DFT results

Q: What does HSE06 hybrid DFT give for CrTi2NbN4 in Cm (all spins aligned parallel)?
A: The net moment is 0.23 μB/atom.

Task: estimate the DFT (PBEsol) result for EuMg2 in P6/mmm.
Answer: net moment 2.41 μB/atom